Task: estimate the rMS-RPBEl result for K4CdN2 in R-3m (remark: doubtful).
Answer: hole effective mass (harmonic mean over directions) 4.173 m₀

Q: What does BEEF-vdW give for Ba2Ag5SbSe5S in Cm?
A: The hole effective mass (harmonic mean over directions) is 0.896 m₀.

Q: What does TASK give for Al4InNPAs3 in Cm?
A: The hole effective mass (harmonic mean over directions) is 0.414 m₀.

Q: What does DFT (r2SCAN) give for BaAlInO4 in P6_3 (remark: doubtful)?
A: The hole effective mass (harmonic mean over directions) is 2.772 m₀.

Q: What does DFT (r2SCAN) give for KYSSe in R3m?
A: The hole effective mass (harmonic mean over directions) is 0.553 m₀.

Task: estimate the r²SCAN+D4 result for Fr2AgSbBr2Cl4 in I4/mmm.
Answer: hole effective mass (harmonic mean over directions) 0.347 m₀

Task: estimate the WC result for BaCaAg4S4 in C2/m.
Answer: hole effective mass (harmonic mean over directions) 0.368 m₀

Task: estimate the DFT (r2SCAN) result for BaCaPBr in R-3m (remark: doubtful).
Answer: hole effective mass (harmonic mean over directions) 7.691 m₀

Task: estimate the HISS result for Ga3B2P5 in Imm2.
Answer: hole effective mass (harmonic mean over directions) 0.355 m₀, Voigt–Reuss–Hill shear modulus 89.68 GPa, E_VRH 214.9 GPa, ω_max(Γ) of the simulation cell 738.6 cm⁻¹, ν (Hill average) 0.198 and theoretical Vickers hardness (H_v, empirical model) 13.54 GPa

Q: What does PBEsol+SOC give for LaAlBr6 in Fm-3m?
A: The hole effective mass (harmonic mean over directions) is 1.325 m₀, the Voigt–Reuss–Hill shear modulus is 13.60 GPa, the E_VRH is 35.90 GPa, the elastic modulus C11 is 80.02 GPa and the elastic modulus C12 is 9.88 GPa.

Q: What does DFT-LDA give for K3Sc3Se2STe3 in Cm?
A: The hole effective mass (harmonic mean over directions) is 0.286 m₀ and the energy relative to the composition-weighted average of KScSeTe and KScSTe in their R3m forms is 0.893 meV/atom.

Q: What does HLE17 give for GaZn2SbSO5 in P1 (remark: doubtful)?
A: The hole effective mass (harmonic mean over directions) is 0.953 m₀.